Simulation summary

- copper (Cu) (Fm-3m), decohesion at a (111) layer of zinc atoms substituting for copper, 4.52 Zn per nm² or 1 per 4 primitive cells of the plane, neutral cell, cut between atomic planes 2.06 Å apart: RPBE on rescaled r²SCAN geometries (remark: not checked against measurements) change in the rigid work of separation per Zn atom (from the pure crystal's) -0.20 eV, peak traction (in rigid separation, estimated at r2SCAN's peak opening) 16.2 GPa, relative change in the peak traction (from the pure crystal's, estimated at r2SCAN's peak opening) -6.5 %
- cobalt (Co) (P6_3/mmc), decohesion at a (0001) layer of zinc atoms substituting for cobalt, 4.78 Zn per nm² or 1 per 4 primitive cells of the plane, neutral cell, cut between atomic planes 1.98 Å apart: r²SCAN+rVV10 on rescaled PBEsol geometries (remark: not checked against measurements) change in the rigid work of separation per Zn atom (from the pure crystal's) -0.65 eV, peak traction (in rigid separation, estimated at PBEsol's peak opening) 33.2 GPa, relative change in the peak traction (from the pure crystal's, estimated at PBEsol's peak opening) -10.0 %